Relaxed structures from a DFT study of W on Hf's site near the interface of amorphous HfO2 on monolayer WSe2

They can include metastable forms and reference structures, such as a clean host or a free molecule. Learned potentials proposed many of the starting structures, and made any amorphous part.

A periodic cell (H16Hf99O208Se64W33, net moment 2 μB), relaxed in HSE06+D3(BJ):
420
Lattice="13.1978 11.4296 0 -13.1978 11.4296 0 0 0 20.1295" pbc="T T T"
Se -4.552 6.415 1.544
Se -6.217 14.96 1.548
Se 6.976 14.956 1.549
Se -4.546 17.845 1.549
Se -2.869 3.525 1.556
Se 0.394 3.529 1.589
Se 3.657 3.51 1.614
Se -1.239 6.393 1.571
Se 2.027 6.404 1.605
Se 5.294 6.396 1.574
Se -9.554 9.287 1.628
Se -6.199 9.277 1.578
Se -2.885 9.265 1.58
Se 0.395 9.257 1.602
Se 3.652 9.294 1.621
Se 7.01 9.278 1.576
Se 10.317 9.262 1.58
Se -11.175 12.096 1.629
Se -7.883 12.131 1.615
Se -4.535 12.109 1.557
Se -1.237 12.113 1.601
Se 2.023 12.098 1.632
Se 5.318 12.127 1.615
Se 8.664 12.104 1.555
Se 11.96 12.107 1.595
Se 3.655 14.935 1.621
Se -2.87 14.956 1.563
Se 0.392 14.959 1.599
Se -1.235 17.819 1.585
Se 2.021 17.829 1.616
Se 5.285 17.82 1.579
Se 0.394 20.68 1.608
W -1.258 2.583 3.243
W -6.207 5.446 3.181
W -2.901 5.439 3.196
W 0.377 5.438 3.241
W 3.662 5.429 3.237
W -7.872 8.322 3.209
W -4.549 8.313 3.208
W -1.257 8.291 3.237
W 5.332 8.326 3.205
W 8.652 8.314 3.213
W -6.189 11.18 3.222
W -2.901 11.165 3.236
W 7.011 11.178 3.224
W 10.299 11.163 3.236
W -7.858 14.041 3.244
W -4.544 14.02 3.196
W 5.34 14.036 3.247
W 8.657 14.018 3.19
W -6.206 16.876 3.181
W -2.9 16.869 3.205
W 3.66 16.855 3.245
W -1.258 19.719 3.245
W 2.02 2.573 3.271
W 2.035 8.304 3.264
W -12.815 11.148 3.278
W 0.383 11.148 3.28
W -9.519 11.166 3.285
W 3.681 11.167 3.286
W -1.259 14.012 3.253
W 2.019 14 3.278
W 0.374 16.863 3.255
W 2.032 19.733 3.274
Se -4.56 6.392 4.832
Se 5.342 6.406 4.817
Se -6.169 14.993 4.841
Se 7.035 14.99 4.837
Se -4.561 17.821 4.836
Se 5.343 17.831 4.821
Se 0.369 3.547 4.907
Se 3.671 3.538 4.9
Se -2.921 3.551 4.865
Se -1.28 6.385 4.888
Se 2.018 6.386 4.892
Se -9.494 9.245 4.917
Se 0.376 9.233 4.918
Se 3.704 9.243 4.912
Se -6.204 9.261 4.859
Se -2.911 9.251 4.884
Se 6.995 9.261 4.862
Se 10.287 9.254 4.89
Se -11.171 12.105 4.938
Se -7.821 12.142 4.904
Se -4.547 12.133 4.876
Se -1.273 12.112 4.915
Se 2.028 12.1 4.942
Se 5.379 12.138 4.908
Se 8.653 12.135 4.874
Se 11.926 12.117 4.911
Se -2.925 14.98 4.873
Se 0.368 14.971 4.919
Se 3.673 14.961 4.905
Se -1.282 17.815 4.9
Se 2.015 17.814 4.899
Se 0.375 20.667 4.925
H 5.851 6.593 7.026
H -7.381 6.704 7.05
H 2.829 17.164 7.16
H 2.785 5.743 7.264
H -4.712 7.078 7.325
O -7.753 14.879 7.28
O 5.467 14.903 7.252
H -4.767 18.421 7.349
H 0.372 0.356 7.543
H 0.391 11.783 7.544
O 0.158 10.853 7.696
O 3.536 17.552 7.686
O 0.122 22.297 7.713
O 0.976 2.13 7.765
O -2.192 2.492 7.827
O 3.522 6.115 7.757
O 0.956 13.5 7.778
O -2.226 13.951 7.803
O 6.157 6.27 7.882
O -7.069 6.353 7.891
O 8.353 7.694 8.002
O -4.798 7.756 8.003
Hf -7.236 13.156 8.08
Hf 5.988 13.205 8.088
O -10.377 9.388 8.185
O 2.837 9.473 8.234
O -9.179 12.402 8.26
O 4.045 12.453 8.258
O -5.233 12.773 8.432
O 7.981 12.779 8.442
O -0.081 5.062 8.502
O -0.117 16.466 8.481
O 1.032 19.111 8.543
Hf -0.496 3.191 8.614
O 1.078 7.687 8.589
Hf -0.507 14.583 8.604
Hf 4.993 16.169 8.712
Hf 5.01 4.707 8.756
O -1.256 8.64 8.919
O -7.18 11.15 8.94
O -1.286 20.051 8.899
O -2.521 6.41 9.02
O 6.006 11.239 8.995
O -2.539 17.804 9.011
Hf 0.657 9.655 9.111
Hf -10.783 13.344 9.078
Hf 2.41 13.327 9.097
O 3.171 15.244 9.104
Hf 2.98 18.963 9.111
Hf 0.62 21.077 9.113
O 3.182 3.855 9.221
Hf 3.062 7.6 9.159
O 5.031 8.701 9.224
W 4.102 10.567 9.182
Hf -3.198 8.27 9.332
Hf -9.137 10.488 9.276
Hf 9.923 13.444 9.34
Hf -3.274 13.452 9.328
Hf -3.225 19.66 9.298
O -8.205 8.535 9.352
Hf -0.478 6.718 9.542
Hf -6.373 7.506 9.492
Hf 6.742 7.487 9.473
Hf -0.477 18.117 9.543
O -4.421 15.156 9.603
O 8.77 15.166 9.602
O -3.335 11.217 9.697
O 9.861 11.202 9.716
O -7.395 14.288 9.704
O 5.83 14.383 9.69
O 8.076 9.185 9.822
O -11.095 11.429 9.795
O 2.169 11.372 9.806
O -5.081 9.21 9.876
Hf -5.4 11.241 9.88
Hf 7.811 11.221 9.879
O 4.431 6.376 10.105
O 0.809 2.877 10.238
O -1.403 12.757 10.19
O 0.854 14.368 10.214
O -6.637 16.789 10.219
O 6.479 16.957 10.181
O 4.058 17.467 10.213
O -1.505 1.328 10.321
O -1.899 3.644 10.303
O -1.903 15.053 10.323
Hf -3.284 5.188 10.582
O 1.878 6.212 10.632
Hf -3.285 16.602 10.579
O 1.633 17.686 10.597
O 2.239 20.492 10.608
O -4.391 7.048 10.727
O 2.195 9.012 10.68
O -4.399 18.457 10.723
O -0.145 10.546 10.909
O -0.16 22.018 10.915
Hf 7.307 14.746 11.028
Hf -5.915 14.774 11.021
Hf 2.381 15.798 10.985
Hf 2.298 4.263 11.08
O -4.834 12.873 11.072
O 8.385 12.877 11.083
O -10.036 13.558 11.13
O 3.193 13.619 11.101
O -0.049 7.923 11.206
O -2.691 8.986 11.239
O -0.087 19.459 11.177
O -2.723 20.407 11.202
O -8.914 10.775 11.342
O 4.366 10.804 11.275
Hf -2.03 11.132 11.288
O -1.653 6.062 11.391
Hf 11.132 11.082 11.362
O -1.633 17.502 11.366
O -6.812 7.857 11.592
O 6.407 7.865 11.554
O -6.135 10.503 11.699
O 7.103 10.494 11.689
Hf -0.624 2.601 11.811
Hf 1.697 10.892 11.838
Hf -11.52 11.008 11.82
Hf -0.532 14.067 11.779
Hf 5.294 6.08 11.914
Hf 5.22 17.505 11.894
O -4.365 4.366 12.102
Hf 8.461 8.734 12.056
Hf -4.744 8.777 12.094
O -4.36 15.771 12.109
Hf 1.709 19.176 12.109
Hf 1.759 7.667 12.16
O 3.792 4.74 12.305
O -6.91 13.337 12.312
O 6.285 13.327 12.271
O 0.805 4.199 12.399
Hf -8.811 12.706 12.415
Hf 4.383 12.697 12.355
O 0.894 15.647 12.372
O 3.759 16.129 12.389
O 3.857 7.825 12.477
O 6.327 15.875 12.514
O 3.808 19.243 12.452
O 0.744 1.24 12.648
Hf -7.928 9.377 12.602
Hf 5.297 9.393 12.575
O 0.757 12.631 12.633
O -1.955 12.696 12.635
O -6.88 15.848 12.582
Hf -1.496 19.064 12.647
Hf -1.492 7.633 12.67
O 11.258 12.628 12.792
O -3.834 10.65 12.897
O 9.384 10.662 12.885
Hf -5.558 11.952 13.137
Hf 7.634 11.951 13.119
O 1.38 9.419 13.196
O 1.352 20.933 13.156
O -1.507 3.688 13.309
O -10.266 11.614 13.339
O 2.956 11.568 13.296
O -1.394 15.118 13.322
O -3.44 19.473 13.5
O 0.427 6.98 13.568
O -3.461 8.085 13.56
O -7.619 11.295 13.616
O 5.604 11.298 13.601
O 0.45 18.48 13.558
O 7.177 8.928 13.681
O -6.063 8.954 13.717
O -1.224 9.442 13.747
O -1.28 20.932 13.666
O -4.6 13.665 13.79
O 8.549 13.691 13.775
O -9.526 13.936 13.944
Hf -5.315 15.639 13.942
Hf 7.844 15.666 13.924
O 3.685 13.878 13.956
Hf -0.081 5.005 14.114
O -5.236 6.23 14.134
O 5.302 6.331 14.058
Hf 0.047 16.449 14.121
O -5.179 17.639 14.111
O -1.744 17.605 14.135
O 5.217 17.734 14.065
O -1.82 6.187 14.152
Hf -2.628 13.8 14.218
Hf -2.696 2.379 14.284
Hf 4.354 4.36 14.391
Hf 1.871 12.936 14.426
Hf -11.337 12.984 14.448
Hf 4.275 15.757 14.411
O 2.802 5.608 14.576
O -8.408 9.002 14.626
O 4.863 9.006 14.617
O 2.685 16.994 14.608
O 0.607 3.086 14.823
Hf -2.9 9.953 14.791
Hf 10.252 10.02 14.773
O 0.682 14.523 14.827
Hf 0.345 20.864 15.046
Hf -6.6 7.554 15.083
Hf 6.688 7.553 15.088
Hf 0.393 9.334 15.135
O -5.554 11.446 15.135
O 7.682 11.366 15.101
O -2.728 11.992 15.136
O -6.915 15.304 15.104
O 6.236 15.281 15.058
O -3.578 15.662 15.147
O -3.611 4.26 15.16
Hf -3.485 6.486 15.208
Hf -3.418 17.912 15.161
Hf 3.477 18.701 15.25
Hf 3.581 7.305 15.251
O 10.175 12.068 15.333
O 1.226 11.236 15.431
O -11.971 11.257 15.433
Hf 5.639 10.738 15.548
Hf -7.602 10.765 15.567
O 2.216 8.664 15.778
O 2.029 20.001 15.763
O -3.019 19.778 15.935
O -2.97 8.291 16.02
O 11.934 10.337 16.005
O -1.737 2.583 16.132
O -0.092 5.144 16.115
O -1.707 14.018 16.095
O -0.05 16.592 16.148
O -1.234 10.177 16.159
O -8.037 7.116 16.411
O 5.256 7.117 16.418
O -5.209 18.283 16.448
O 2.261 2.095 16.456
O 4.241 3.962 16.497
O -5.281 6.949 16.457
O 2.283 13.496 16.461
O 4.228 15.392 16.52
O -6.591 9.398 16.634
O 6.705 9.373 16.596
O 6.081 12.568 16.645
O -0.03 7.855 16.666
O -7.161 12.572 16.698
O -9.211 11.102 16.817
O 4.036 11.079 16.806
O -0.332 19.447 16.847
Hf 0.204 3.213 16.895
Hf 8.308 12.197 16.936
O -5.089 14.284 16.918
O 8.128 14.272 16.875
Hf 0.237 14.626 16.889
O -3.648 10.627 16.993
Hf -4.969 12.202 17.009
Hf 6.189 14.792 17.05
O 3.02 6.586 17.072
Hf -1.789 11.987 17.055
Hf -7.011 14.838 17.096
O -2.972 17.24 17.08
O 2.924 18.016 17.075
O -3.131 5.826 17.161
O 9.62 10.592 17.2
Hf 11.374 11.992 17.165
Hf -3.121 3.723 17.315
Hf -3.11 15.13 17.254
Hf -11.278 11.6 17.402
Hf 1.948 11.567 17.387
O 0.064 1.19 17.603
O 0.073 12.594 17.57
Hf -0.752 6.191 17.838
Hf 1.761 8.004 17.817
Hf 1.648 19.431 17.827
Hf -2.383 20.317 17.802
Hf -2.616 8.983 17.891
O -3.249 13.064 17.927
Hf -0.834 17.523 17.903
O 9.954 13.108 18.026
O 6.439 16.568 17.996
Hf 3.194 3.147 18.054
O -1.305 4.155 18.145
Hf 3.205 14.522 18.067
O -6.731 16.574 18.06
Hf 4.773 6.486 18.236
O -1.303 15.501 18.162
Hf 4.69 17.887 18.218
O 1.405 3.795 18.335
Hf -5.087 6.398 18.311
O 1.393 9.936 18.27
Hf -5.007 17.869 18.329
O 1.377 21.386 18.286
Hf 5.089 11.922 18.417
Hf -8.166 11.957 18.446
O 1.414 15.172 18.359
O 7.314 11.485 18.544
O 8.883 8.371 18.617
Hf -6.257 9.405 18.602
Hf 7.104 9.437 18.551
O -5.922 11.453 18.6
O 5.222 14 18.646
O -4.421 8.397 18.684
O 11.769 10.518 18.702
O -8.005 14.025 18.673
O -1.842 7.503 18.836
O -1.646 10.625 18.756
O 3.118 12.544 18.775
O -10.12 12.594 18.778
O 0.832 6.628 18.869
O -6.803 7.461 18.93
O 6.495 7.498 18.92
O -4.176 16.009 18.932
O 0.786 18.038 18.879
O -1.942 18.804 18.93
O 3.56 19.485 18.945
H -0.48 21.822 18.874
O -4.259 4.55 18.971
O 3.661 8.081 18.958
H -0.73 10.482 19.03
O 3.632 4.978 19.132
O 3.605 16.375 19.139
H 2.721 5.309 19.224
H -9.164 8.888 19.182
H 4.17 8.911 19.164
O -8.03 10.109 19.199
O 5.284 10.087 19.168
H 2.685 16.678 19.237
H -4.703 15.437 19.498
H 8.414 15.399 19.529

A periodic cell (H16Hf99O208Se64W33, charge -1, net moment 1 μB), relaxed in HSE06+D3(BJ):
420
Lattice="13.1978 11.4296 0 -13.1978 11.4296 0 0 0 20.1295" pbc="T T T"
Se -2.861 3.54 1.542
Se -4.549 6.428 1.542
Se 8.669 12.117 1.535
Se 6.983 14.974 1.531
Se 0.406 3.543 1.592
Se 3.669 3.525 1.635
Se -1.228 6.404 1.576
Se 2.039 6.412 1.617
Se 5.292 6.401 1.593
Se -9.546 9.305 1.634
Se -6.193 9.297 1.591
Se -2.877 9.281 1.58
Se 0.402 9.268 1.601
Se 3.655 9.297 1.625
Se 6.995 9.278 1.569
Se 10.317 9.268 1.575
Se -11.164 12.11 1.638
Se -7.875 12.148 1.635
Se -4.534 12.122 1.568
Se -1.236 12.125 1.597
Se 2.028 12.115 1.625
Se 5.32 12.142 1.599
Se 11.974 12.124 1.591
Se -6.219 14.97 1.571
Se -2.866 14.968 1.568
Se 0.4 14.971 1.599
Se 3.659 14.952 1.614
Se -4.552 17.849 1.553
Se -1.235 17.83 1.58
Se 2.03 17.844 1.614
Se 5.293 17.839 1.577
Se 0.401 20.696 1.606
W -1.252 2.599 3.238
W 0.385 5.45 3.245
W -6.203 5.455 3.174
W -2.897 5.451 3.189
W -7.865 8.335 3.214
W -4.541 8.327 3.21
W -1.251 8.306 3.237
W 5.33 8.334 3.216
W 8.65 8.325 3.206
W -6.183 11.193 3.239
W -2.893 11.177 3.24
W 7.015 11.19 3.203
W 10.303 11.178 3.218
W -4.535 14.032 3.206
W 5.349 14.05 3.233
W 8.662 14.032 3.172
W -6.204 16.891 3.199
W -2.897 16.881 3.208
W 3.667 16.868 3.242
W -1.253 19.732 3.24
W 2.024 2.585 3.28
W 3.666 5.445 3.261
W 2.037 8.318 3.267
W -12.809 11.16 3.28
W -9.513 11.179 3.298
W 0.39 11.163 3.272
W 3.685 11.181 3.276
W -1.252 14.024 3.253
W 2.03 14.013 3.277
W -7.851 14.051 3.269
W 0.382 16.879 3.251
W 2.036 19.744 3.274
Se -4.555 6.398 4.825
Se 5.347 6.422 4.842
Se 7.041 14.997 4.827
Se -4.554 17.842 4.841
Se 5.349 17.837 4.819
Se 3.672 3.547 4.917
Se -2.921 3.563 4.854
Se 0.37 3.558 4.913
Se -1.278 6.396 4.885
Se 2.014 6.408 4.902
Se -9.491 9.252 4.923
Se -6.195 9.267 4.868
Se -2.904 9.263 4.887
Se 0.38 9.252 4.918
Se 3.702 9.267 4.915
Se 7 9.282 4.857
Se 10.287 9.272 4.877
Se -11.171 12.116 4.948
Se -7.816 12.149 4.925
Se -4.535 12.145 4.887
Se -1.261 12.124 4.916
Se 2.036 12.112 4.938
Se 5.389 12.146 4.885
Se 8.657 12.148 4.851
Se 11.924 12.13 4.903
Se -6.155 15.007 4.855
Se -2.912 14.994 4.88
Se 0.38 14.985 4.917
Se 3.691 14.973 4.906
Se -1.274 17.83 4.896
Se 2.025 17.825 4.9
Se 0.377 20.678 4.924
H -7.425 6.695 7.027
H 5.813 6.791 7.118
H 2.869 5.199 7.203
H -4.771 7.037 7.311
O -7.679 14.871 7.263
O 5.59 15.032 7.302
H 2.708 17.051 7.335
H -4.534 18.476 7.333
O 3.534 5.805 7.54
H 0.36 0.348 7.567
H 0.349 11.647 7.607
O 0.124 10.715 7.744
O 3.926 12.802 7.749
O 3.473 17.489 7.718
O 0.131 22.278 7.729
O 0.868 2.054 7.811
O -2.347 2.496 7.783
O 0.931 13.438 7.789
O -7.126 6.389 7.889
O -2.187 13.91 7.854
O 6.102 6.408 7.953
O -4.844 7.728 7.978
O 8.566 7.697 8.035
Hf -7.217 13.144 8.095
Hf 5.799 13.232 8.086
O 3.771 8.834 8.186
O -10.392 9.46 8.195
O 7.769 12.431 8.245
O -9.188 12.414 8.28
O -0.151 4.946 8.385
O 0.971 7.675 8.409
O -5.21 12.785 8.459
O -0.001 16.443 8.509
Hf -0.464 14.573 8.633
O 1.086 19.099 8.567
Hf -0.652 3.077 8.664
Hf 5.034 4.689 8.726
Hf 4.994 16.195 8.773
O -2.593 6.284 8.9
Hf 2.872 7.268 8.887
O -1.343 8.549 8.866
O -7.157 11.175 8.947
O -1.187 20.054 8.932
Hf 2.479 13.207 8.982
O 6.112 9.266 9.112
Hf 9.635 13.151 9.092
Hf -10.837 13.321 9.081
O -2.411 17.778 9.106
Hf 3.052 19.028 9.072
Hf 0.674 21.078 9.13
O 3.177 3.796 9.18
Hf -3.245 8.161 9.316
O -8.171 8.638 9.254
Hf 0.491 9.569 9.254
Hf -9.111 10.533 9.306
O 3.201 15.209 9.258
Hf -0.521 6.592 9.431
Hf -3.259 13.444 9.375
Hf -3.067 19.648 9.391
Hf -6.42 7.523 9.469
Hf 7.009 7.478 9.507
O 5.536 11.619 9.501
W 4.264 10.032 9.613
O 9.735 11.082 9.633
O 2.203 11.239 9.634
O 8.819 14.986 9.583
O -4.388 15.178 9.647
Hf -0.365 18.08 9.6
Hf 7.469 10.928 9.74
O -7.392 14.281 9.705
O 5.785 14.414 9.734
O -5.08 9.191 9.848
O -3.331 11.243 9.77
Hf -5.372 11.235 9.893
O -11.099 11.419 9.876
O 8.329 9.088 10.02
O 4.192 6.241 10.083
O 11.504 12.859 10.135
O -6.707 16.787 10.184
O 6.538 16.937 10.18
O 4.219 17.721 10.174
O 0.814 2.835 10.257
O 2.412 8.887 10.299
O -1.479 12.756 10.34
O 0.828 14.298 10.255
O -1.852 15.062 10.324
O -1.67 3.863 10.441
Hf -3.27 5.106 10.507
O 1.623 6.132 10.517
O 2.292 20.454 10.625
O -4.36 7.014 10.726
Hf -3.209 16.581 10.668
O 1.677 17.614 10.65
O -4.34 18.371 10.786
O -0.088 10.667 10.923
O 8.223 12.737 10.9
O -0.233 22.085 10.907
Hf 2.294 4.24 11.048
O -0.006 8.091 10.995
Hf 7.304 14.658 11.017
Hf -5.916 14.792 11.016
Hf 2.28 15.724 11.026
O -4.848 12.886 11.107
O 3.045 13.267 11.109
O -10.032 13.569 11.136
O -1.692 6.251 11.243
O -2.695 9.014 11.184
Hf 11.031 11.155 11.236
O -0.019 19.453 11.208
O -2.618 20.365 11.308
O -8.816 10.778 11.352
Hf -2.034 11.096 11.417
O 6.407 7.772 11.538
O 3.98 10.724 11.509
O -1.548 17.467 11.464
O -6.79 7.88 11.557
O 7.021 10.406 11.68
O -6.083 10.493 11.712
Hf 1.813 11.264 11.712
Hf -0.616 2.684 11.815
Hf -0.6 14.06 11.823
Hf 5.211 6.062 11.852
Hf 1.785 7.745 11.93
Hf -11.618 11.008 11.884
Hf 5.285 17.519 11.884
O -4.365 4.34 12.04
Hf 8.466 8.729 12.134
Hf -4.695 8.753 12.066
Hf 1.782 19.152 12.148
O -4.347 15.748 12.152
O 3.733 4.707 12.337
O 6.304 13.338 12.334
O -6.926 13.358 12.321
O 3.784 16.14 12.289
O 0.853 4.191 12.428
O 3.783 7.728 12.447
Hf -8.819 12.697 12.41
Hf 4.408 12.7 12.426
O 0.844 15.596 12.439
Hf 5.211 9.342 12.461
O -6.873 15.893 12.533
O 6.318 15.852 12.54
O 3.859 19.269 12.534
Hf -1.428 7.687 12.571
Hf -7.865 9.376 12.627
O 11.21 12.7 12.617
O 0.704 1.241 12.732
O 0.753 12.723 12.696
Hf -1.454 19.091 12.685
O -1.933 12.665 12.802
O 1.505 9.594 12.921
O 9.363 10.626 12.857
O -3.805 10.672 12.902
Hf 7.627 11.898 13.075
Hf -5.564 11.974 13.126
O 1.37 20.893 13.176
O -10.278 11.606 13.327
O -1.51 15.157 13.304
O -1.369 3.679 13.418
O 0.524 7.073 13.38
O 2.948 11.717 13.424
O -3.352 8.061 13.484
O -1.232 9.637 13.465
O 5.572 11.264 13.536
O -7.592 11.302 13.63
O 0.471 18.422 13.558
O -3.462 19.53 13.632
O -5.965 8.901 13.705
O 7.074 8.905 13.697
O 8.589 13.634 13.672
O -4.653 13.686 13.831
O -1.198 20.844 13.804
O 3.744 13.993 13.918
Hf 7.899 15.63 13.891
Hf -5.374 15.655 13.934
O 5.153 6.281 14.047
O -9.528 13.914 13.972
O 5.378 17.79 14.037
O -1.64 6.214 14.081
Hf -0.086 16.464 14.107
Hf -2.652 2.344 14.22
Hf 0.13 5.066 14.201
O -5.114 6.196 14.164
O -5.267 17.65 14.153
O -1.817 17.654 14.194
Hf -2.693 13.848 14.289
Hf 4.24 4.37 14.422
Hf 1.924 13.134 14.449
Hf 4.431 15.831 14.362
Hf -11.33 12.963 14.481
O 2.581 5.563 14.59
O 4.665 8.998 14.589
O 2.876 17.052 14.584
O -8.283 9.014 14.653
Hf 0.501 9.731 14.702
Hf 10.317 9.918 14.835
Hf -2.865 10.031 14.762
O 0.722 3.157 14.908
O 0.583 14.575 14.859
O -3.59 4.141 15.071
Hf -3.315 6.468 15.125
Hf -6.406 7.546 15.144
Hf 6.514 7.548 15.061
O -5.529 11.378 15.122
O 7.613 11.405 15.072
O -7.005 15.27 15.055
O 6.339 15.329 15.101
Hf 3.333 7.321 15.203
O 10.403 11.975 15.157
O -3.612 15.705 15.171
Hf -3.516 17.92 15.224
Hf 3.655 18.743 15.245
Hf 0.427 20.769 15.155
O -2.989 12.081 15.292
O 1.324 11.389 15.393
Hf 5.535 10.744 15.492
O -11.947 11.242 15.473
Hf -7.552 10.754 15.58
O 1.71 8.508 15.695
O -1.113 10.39 15.832
O 2.277 20.099 15.763
O -2.91 8.337 15.919
O -1.695 2.537 16.099
O -1.743 14.036 16.141
O -0.081 16.616 16.12
O -2.913 19.681 16.084
O -1.204 21.629 16.152
O -0.07 5.196 16.265
O -7.855 7.076 16.417
O 5.021 7.121 16.359
O 2.295 2.069 16.502
O 4.189 4.017 16.53
O -5.043 6.931 16.539
O 7.85 7.026 16.45
O 2.285 13.581 16.463
O 4.287 15.415 16.495
O -6.512 9.378 16.637
O 6.517 9.391 16.596
O 6.022 12.539 16.643
O -7.129 12.596 16.661
O 0.056 19.3 16.677
O -9.155 11.096 16.843
O 3.951 11.1 16.784
Hf 0.207 3.198 16.948
O -2.781 5.627 16.871
Hf 8.206 12.146 16.943
Hf -4.869 12.187 16.932
O 8.114 14.227 16.887
O -5.078 14.263 16.882
Hf 0.192 14.681 16.911
O 2.776 6.658 17.041
O 9.522 10.554 16.954
Hf -7.028 14.783 17.029
O -3.477 10.555 17.053
Hf -1.789 11.97 17.096
Hf 11.408 11.956 17.065
Hf 6.219 14.867 17.096
O 3.106 18.027 17.074
Hf -3.134 3.622 17.219
O -3.297 17.24 17.195
O -0.619 7.943 17.333
Hf -3.14 15.159 17.337
Hf -11.254 11.578 17.431
Hf 1.93 11.621 17.399
O 0.067 1.144 17.608
O 0.078 12.635 17.578
Hf -2.458 8.84 17.846
Hf -0.665 17.668 17.846
Hf 1.855 19.444 17.809
Hf 1.449 7.966 17.868
O 9.916 12.986 17.913
O -6.814 16.576 17.948
O -3.223 13.063 17.994
Hf 3.214 14.605 18.044
Hf -2.726 20.377 17.965
Hf 3.188 3.117 18.089
Hf -0.98 5.987 18.065
O -1.32 15.642 18.135
O 6.536 16.561 18.072
O -1.347 3.943 18.236
Hf 4.587 6.48 18.17
O 1.347 9.959 18.245
Hf 4.875 17.88 18.24
O 1.417 15.255 18.339
Hf -5.16 17.787 18.278
O 1.469 21.356 18.313
O 1.386 3.708 18.425
Hf -4.786 6.576 18.445
Hf -8.125 11.967 18.439
Hf 5.036 11.956 18.392
O 7.252 11.412 18.549
O -5.867 11.481 18.525
Hf -6.2 9.449 18.607
Hf 6.852 9.375 18.566
O -1.408 10.469 18.626
O 5.212 14.013 18.646
O 8.696 8.358 18.74
O -4.364 8.626 18.73
H -0.447 10.331 18.738
O -7.994 14.037 18.655
O 11.493 10.59 18.771
O -10.083 12.572 18.811
O 3.084 12.611 18.76
O -1.83 18.914 18.825
O -4.138 4.583 18.877
O -2.592 7.026 18.857
O 6.284 7.449 18.894
O 0.907 18.084 18.878
O 0.693 6.548 19.006
O -6.623 7.473 18.972
O 3.435 8.031 18.953
O -4.324 15.941 18.995
O 3.743 19.488 18.964
O 3.539 4.984 19.138
O 3.678 16.415 19.138
H -0.804 21.862 19.077
H -9.015 8.903 19.227
H 3.893 8.863 19.194
O 5.115 10.113 19.176
H 2.778 16.772 19.235
H 2.616 5.271 19.268
O -7.967 10.168 19.264
H 8.427 15.479 19.366
H -4.845 15.358 19.554
